Calculated properties

Task: estimate the r2SCAN result for a Zn atom (bonded to 5 O; to 6 O without the defect; 3.69 Å from the defect) at an O vacancy holding two H (charge +2; as one H on metal and a hydroxyl; the missing O was bonded to 2 Ga and 1 Zn; nearest metals Ga at 1.7 Å, Ga at 1.9 Å, Zn at 2.3 Å, Zn at 2.7 Å and Ga at 3.4 Å) in amorphous gallium zinc oxide with an atomic Ga:Zn ratio of 1:1 (remark: not checked against measurements; a learned potential made the glass; without the cell's charged background, about 0.2 eV higher per unit of positive charge; with the core hole its sign may differ).
Answer: initial-state Zn 1s core-level shift (CLS) from the mean Zn binding energy in the defect-free film -0.18 eV and initial-state contribution to the Zn 1s binding energy shift, referenced to the same atom with no defect present 0.45 eV

Q: What does r2SCAN give for a Zn atom (bonded to 4 O; 3.00 Å from the defect) at interstitial H (charge -1; as H on metal; nearest metals Zn at 1.6 Å, Zn at 2.0 Å, Zn at 2.7 Å, Zn at 2.9 Å and Zn at 3.0 Å) in amorphous gallium zinc oxide with an atomic Ga:Zn ratio of 1:2 (remark: not checked against measurements; a learned potential made the glass; usually not the lowest form at this charge; includes a lasting rearrangement of the glass; without the cell's charged background, about 0.2 eV higher per unit of positive charge; with the core hole its sign may differ)?
A: The initial-state Zn 1s core-level shift (CLS) from the mean Zn binding energy in the defect-free film is 0.15 eV and the initial-state contribution to the Zn 1s binding energy shift, referenced to the same atom with no defect present is 0.13 eV.

Q: What does r2SCAN give for a Zn atom (neighbours O at 1.98, 2.00 and 2.02 Å; H at 1.62 Å; nearest metal Zn at 2.80 Å; 1.62 Å from the defect) at an O vacancy holding two H (charge 0; as two H on metals; the missing O was bonded to 1 In and 3 Zn; nearest metals Zn at 1.8 Å, In at 1.8 Å, Zn at 2.2 Å, Zn at 2.7 Å and In at 3.2 Å) in amorphous indium zinc oxide with an atomic In:Zn ratio of 1:2 (remark: not checked against measurements; a learned potential made the glass; with the core hole its sign may differ)?
A: The initial-state Zn 1s core-level shift (CLS) from the mean Zn binding energy in the defect-free film is 0.47 eV and the initial-state contribution to the Zn 1s binding energy shift, referenced to the same atom with no defect present is 0.34 eV.

Q: What does r2SCAN give for a Zn atom (bonded to 4 O; 3.68 Å from the defect) at an O vacancy holding one H (charge +1; as H on metal; the missing O was bonded to 3 Ga; nearest metals Ga at 1.6 Å, Ga at 2.2 Å, Ga at 2.7 Å, Zn at 3.2 Å and Ga at 3.5 Å) in amorphous gallium zinc oxide with an atomic Ga:Zn ratio of 2:1 (remark: not checked against measurements; a learned potential made the glass; without the cell's charged background, about 0.2 eV higher per unit of positive charge; with the core hole its sign may differ)?
A: The initial-state Zn 1s core-level shift (CLS) from the mean Zn binding energy in the defect-free film is -0.48 eV and the initial-state contribution to the Zn 1s binding energy shift, referenced to the same atom with no defect present is -0.27 eV.